Computed values

the reaction AlH(CH3)2* + TiI4* → AlH(CH3)2I* + TiI3* on Al-terminated γ-TiAl(110) by rev-vdW-DF2 (remark: this method missed its lab check; an adsorbed state has a lower form, perhaps behind a barrier; close to its periodic image, so may depend on the cell's size; only an estimate, as no saddle converged; the top lies below the separated reactants or products) -> activation energy Ea (reference: reactants adsorbed separately) -1.40 eV